compound & functional & remark & result \\
\hline
Ir(111)/InSe(0001) (P-6m2) interface & r2SCAN+rVV10 & - & shortest distance across 2.55 Å; interface dipole 0.97 eV \\
Si covered by a-Y0.7Zr0.3O1.41N0.16 & r2SCAN with hybrid band edges & a learned potential made the glass; this method failed its lab check & electron barrier 1.477 eV; hole barrier 2.247 eV \\